Simulation summary

## SnPtSe₄ (P-3m1, No. 164), point defect Al(Sn), 1 out of 4
PBE results
remark: doubtful: it includes the strain energy of another functional's geometry
substitution energy: -1.10 eV

## ZnSiSb2 (R3m), Ag substituting for Zn, 1 in 7
PBE+D3(BJ) results
substitution energy: 0.78 eV

## Pd4Al3Ge (R3), Sb substituting for Ge, 1 in 4
MACE-MPA-0 (machine-learned potential) results
substitution energy: 0.51 eV

## ordered Sc₀.₇₅Al₀.₂₅N (I4/mmm, No. 139), point defect Si(Al), 1 out of 4
PBEsol results
substitution energy: 1.51 eV